formula, symmetry, system, functional, remark, result
Y2Mn2Ga2B (yttrium manganese gallium boride), C2/m, "biaxially strained by +1% in the (100) plane, cell otherwise fixed", PET-OMAD-S (machine-learned potential), -, E_strain 2.378 meV atom⁻¹; mean in-plane stress σ_∥ (positive = tensile) 2.190 GPa
YPd4Cu2In, R-3m, -, HSE06 hybrid DFT, doubtful, density of electronic states g(E) within roughly 0.2 eV on either side of the Fermi level 0.366 states/eV per atom